Simulation summary

Task: estimate the r²SCAN result for a neutral Fe-site vacancy (V_Fe) in α-Ga₅Fe₆ (4e site (0.25, 0.25, 0), under Fe-rich conditions).
Answer: formation energy before geometry optimization 1.14 eV and change in total magnetization -2.4 Bohr magnetons

Q: What does HSE give for the C–Li complex (C_O–Li_Ga) in monoclinic gallium(III) oxide (remark: C_O–Li_Ga(+4) has rearranged away from the named sites)?
A: The binding energy of the complex (isolated defects minus complex) for E_F = E_v + E_g/2 is 5.87 eV.